DFT results

free pair of neutral gallium and tellurium atoms, unrestricted formalism, lowest electronic state obtained
functional: scalar-relativistic Hartree-Fock
remark: the basis may hold a barely bound electron too tightly; unlike r2SCAN's
net unpaired electron count at an internuclear distance of 0.4 Å: 3